Calculated properties

Task: estimate the PBEsol result for Fe$_2$Si$_3$ (P$\bar{4}$c2).
Answer: cell length a 5.275 angstrom, c-axis length 8.377 angstrom, calculated density 5.584 g/cm3, mean nearest-neighbour (NN) spacing 2.198 angstrom, shortest center-to-vertex distance in the Si coordination polyhedron 2.182 angstrom and longest Si bond length in the first coordination shell 2.422 angstrom

Q: What does SevenNet-0 (machine-learned potential) give for MnCo3 (R-3m) (-1% biaxial strain in the (0001) plane)?
A: The volume is 10.1 A^3/atom.